Calculated properties

Within PBE, Ga<sub>4</sub>AlAs<sub>4</sub>Sb (Imm2, no. 44) (-1.2% [001] uniaxial strain) is found to have a longest distance from Sb to its first shell of neighbours of 2.625 Å and a mean transverse strain of 0.370 %.